{"compound": "Rh3CuGa2", "space_group": "P-3m1", "system": "pair: Cu Ga", "method": "PET-MAD, in a cluster expansion on structures that the potential relaxed and DFT didn't", "disordering temperature by a learned potential's cluster expansion [K]": 816, "temperature of full disorder by a learned potential's cluster expansion [K]": 882, "share of antisites at 1000 K by a learned potential's cluster expansion [%]": 66.7, "ordering energy by a learned potential's cluster expansion [meV per atom]": 34}